DFT results

[rev-vdW-DF2] EtNH2 adsorbed on Ir(111), with a quarter layer of O in fcc hollows (2×2), coverage 0.98 × 10¹⁴ cm⁻², molecular state: shortest interfacial N-Ir bond, adsorbate N to substrate Ir = 2.16 Å